compound & symmetry & method & result \\
\hline
cubic CsPbF3 & Pm-3m & HSE06 & calculated E_g (direct) 3.71 eV \\
Zn3GaAlSe6 & R3 & r²SCANh & calculated E_g (direct) 2.69 eV; ρ 4.84 g/cm^3; energy relative to the most stable decomposition products 23 meV/atom \\